DFT results

clean copper (111) surface, reaction Hf(NEtMe)4 → C12H31HfN4* + H* (by C-H scission; Hf(NEtMe)4 = tetrakis(ethylmethylamido)hafnium), lateral cell area: 1.48 nm² by rev-vdW-DF2//r²SCAN+rVV10 (remark: r2SCAN+rVV10 missed its lab check on barriers) => energy barrier with respect to the adsorbed state 0.56 eV, transition-state energy relative to the separated reactants -0.76 eV
Ni2Si (Pnma), V_Ni–O complex, most favorable of the nonequivalent Ni sites, O surrounded by 2 Si and 2 Ni, counting the cost of creating the vacancy, O supplied by H2O with H2 evolution, Ni chemical potential from its elemental phase by DFT (r2SCAN) (remark: not checked against measurements) => energy of solution ΔE_sol (ZPE not included) 2.62 eV, ZPE-corrected solution energy 2.39 eV
elementary step SiCl2I2* → SiCl2I* + I* on the Si-terminated (011) surface of IrSi (axes b < a < c) by r²SCAN+rVV10//rev-vdW-DF2 (remark: the same calculation in rev-vdW-DF2 missed its lab check; DFT didn't follow the whole path) => barrier height from the adsorbed reactant to the transition state 0.15 eV, apparent activation energy relative to the gas-phase reactant -0.73 eV
amorphous SiO2, reaction Si-O + CH3OH → Si-OCH3 + H-O of one molecule with one Si-O bond, at one 1.64 Å bond picked for a low transition state, with the attacked Si bonded to 4 O, and the leaving O to 2 Si at an angle of 128° to the bond by PBE0-D3(BJ) on r²SCAN+rVV10 geometries (remark: not checked against measurements; a learned potential made the glass) => pre-reactive complex energy relative to the separated reactants (free molecule and empty glass) -0.25 eV